Task: estimate the HSE result for a vacancy of Se beside a vacancy of Se across the layer in free-standing monolayer 1T-HfSe2 (remark: a further charge may be stable).
Answer: most stable charge state for E_F at midgap 2 e, q_max (stable charge states) 2 e and q_min (stable charge states) 0.00 e

Task: estimate the HSE06-D3(BJ)//r2SCAN+rVV10 result for the reaction [C5H7O2]* + Ru(cymene)(chd) → [C5H7O2]Ru(cymene)* + chd (Ru(cymene)(chd) = (1,3-cyclohexadiene)(p-cymene)ruthenium) at a full inhibitor layer of acetylacetone (enol) (bound by Hacac + NH2* → C5H7O2* + NH3; 3.4 per nm²), less one molecule per cell, on amorphous Si3N4, surface groups: 4.3 NH2/nm² + 4.3 NH/nm² (lateral cell area: 1.16 nm²) (remark: not checked against measurements; from a constrained structure, not a true saddle; its edge-sharing tetrahedra may be unusually reactive; one patch of a glass that a learned potential made; the products lie above the transition state; the slab has a lower form).
Answer: transition-state energy relative to the separated reactants 2.11 eV

Q: What does r²SCAN give for substitutional Al on the Cu site at the maximum of the generalized stacking fault energy (GSFE) curve for 1/6[11-2] slip on the (111) plane in Cu (Fm-3m)?
A: The Bader charge of Al at the site nearest the fault plane is 1.72 e, the nearest-neighbor distance of Al on the site nearest the fault plane is 2.489 angstrom, the Bader charge of Al far from the fault is 1.75 e, the shortest interatomic distance to Al at a site far from the fault is 2.541 angstrom and the relaxation volume Ω_rel in the bulk-like region distant from the fault is 2.6 Å^3.

Q: What does HSE give for H interstitial in low-density amorphous InGaZnO4 (5.24 g/cm³) (sample-averaged value) (remark: a learned potential made the glass; not checked against measurements; the RPA puts such levels lower in energy)?
A: The charge transition level ε(+1/-1) below the CBM using the lowest-energy site of each charge state (-1 state restricted to the hydride) is -0.65 eV.

Q: What does RPBE on rescaled r2SCAN geometries give for a free-standing 0.22 nm thick (111) film of Ir (Fm-3m) (1 atomic layer, 300 K, current along [10-1]) (remark: not checked against measurements; the relaxation wasn't fully converged)?
A: The width-normalised ballistic conductance for a chemical potential shift of -0.2 eV is 9.99 G₀/nm, the width-normalised ballistic conductance for a chemical potential shift of -0.1 eV is 9.93 G₀/nm, the width-normalised ballistic conductance for a chemical potential shift of +0.1 eV is 9.22 G₀/nm and the width-normalised ballistic conductance for a chemical potential shift of +0.2 eV is 8.74 G₀/nm.

Task: estimate the optB88-vdW//rev-vdW-DF2 result for CNH2* on the Si-terminated hexagonal MoSi2(10-11) surface (remark: the same calculation in rev-vdW-DF2 missed its lab check).
Answer: formation energy relative to CH4(g), NH3(g) and H2(g) 1.32 eV

Task: estimate the HSE06 ΔSCF on r2SCAN+rVV10 geometries result for an N atom (in a molecule with no bond to the surface; bonded to 2 C and Si; accepting an H bond from O) of intact adsorbed SiMe3(NEt2) on α-cristobalite SiO2(101) surface with 4.9 single silanol groups per nm² (0.61 nm⁻² coverage) (remark: not checked against measurements).
Answer: core-level N 1s binding-energy shift (relative to N bonded to 2 C and Si in gaseous SiMe3(NEt2)) 0.59 eV

Q: What does transition-state theory on optB88-vdW//r2SCAN+rVV10 give for (cyclopentadienyl)tris(dimethylamido)hafnium adsorbed on bare W(110) surface (surface cell area 1.13 nm², p = 10 Pa) (remark: not checked against measurements; crowded by its periodic images; the adsorbed molecule has a nearly broken bond)?
A: The log10 of the equilibrium fractional coverage by the intact molecule at 250 °C, ignoring reactions is 0.0.

Task: estimate the rev-vdW-DF2 result for the reaction SiH2* → SiH* + H* on Si-terminated C49-TiSi2(021) (axes a < c < b).
Answer: Si–H distance in the transition state, breaking bond 2.15 angstrom, imaginary frequency of the transition state (magnitude, rigid slab) 661 1/cm, Bader charge on the adsorbate in the transition state (net) -0.45 e and ΔZPE‡ (forward) -0.07 eV

Q: What does HSE give for La on Al's site in α-Al2O3 (R-3c) (charge +1, spin 1/2, about C1 symmetry, nucleus: O with 4 Al at 1.86 to 1.98 Å, 2.59 Å from the atom with the most spin)?
A: The smallest-magnitude principal value of the ¹⁷O hyperfine tensor is 1.36 MHz, the ¹⁷O A-tensor eigenvalue of intermediate magnitude is 1.39 MHz, the principal component of A(¹⁷O) with the largest absolute value is -11.8 MHz and the A_iso^core(¹⁷O) is 3.45 MHz.

Q: What does ωB97X-D3(BJ) give for the transition state of the gas-phase protolysis MoOCl4 + (CH3)2NNH2 → MoO(CH3N(CH3)NH)Cl3 + HCl (singlet reaction channel)?
A: The magnitude of the imaginary vibrational frequency is 989 1/cm and the Σq_Hirshfeld (atoms of reactant 1) is -0.42 e.

Q: What does LDA on r2SCAN+rVV10 geometries give for an interstitial O at the 180° domain wall on (010) in polar orthorhombic (Pca21) HfO2 (tetragonal order retained and polar layers in registry across the DW, defect charge -2, site (0, 0, 0.5) of the nonpolar reference cell, 1 defect/53 Å² of DW) (remark: not checked against measurements; the defect partly reverses its neighbours; the defect changes its form as the wall passes; a layer can be half reversed, so the wall's places are only nominal; the extra O can hold its layer partly reversed; the wall slides freely from some places; uncorrected for its images' field, which can attract the wall)?
A: The E_b to the domain wall (positive if attractive) is 0.029 eV.

Q: What does r2SCAN+rVV10 give for one Mn atom on a free-standing 1H-MoSe2 sheet with an isolated Mo vacancy (at its final position after adsorption) (remark: this method missed its lab check)?
A: The absolute out-of-plane displacement from the sheet mid-plane is 0.00 angstrom.

Task: estimate the r²SCAN result for an interstitial O2 molecule in amorphous In-Zn oxide (In:Zn = 2:1) (at a site beside a void where it rests at charge 0 as a triplet O2 molecule, with O bonded to Zn at 2.20 Å, and O bonded to Zn at 2.22 Å, Fermi level at the conduction band minimum, against O2 gas) (remark: a learned potential made the glass; not checked against measurements, and a related check on crystals missed; without dispersion; one site in one model).
Answer: energy of formation for charge state 0 0.81 eV and energy of formation for charge state -2 -0.12 eV

Task: estimate the r2SCAN+rVV10 result for the TiN/Zn0.67Mg0.33O/TiN stack in short circuit ((0001)-oriented wurtzite film, N-terminated (111) electrodes) (8 cation layers thick, ordered alloy with zigzag minority-cation chains, rock-salt TiN strained to match the film, abrupt single-domain model, interface with the polarization pointing away from it) (remark: not checked against measurements; the electrode is strained by up to 6.1%; an electrode reconstructed).
Answer: film–electrode spacing, measured from the outermost cations to the first electrode plane 3.07 angstrom, buckling of the first electrode layer 0.41 angstrom, areal Bader charge density of the nearer half of the electrode 3.29 e/nm², mean Bader charge q_Bader of the film's outermost O -1.36 e and height of the film's outermost O atom relative to its last cation plane 0.65 angstrom

Task: estimate the r2SCAN + T-matrix and Boltzmann transport result for a Ti interstitial defect (Ti_i) in diamond cubic Si (charge state +1, 3 unpaired electrons, free-carrier scattering neglected, defect concentration 1 × 10²⁰ cm⁻³) (remark: this method missed its lab check on dopants that give free carriers; leaves out scattering by the defect's spin or reorientation).
Answer: drop in κ_lat at T = 300 K 41 % and increase in inverse thermal conductivity at 300 K 4.1 m K/kW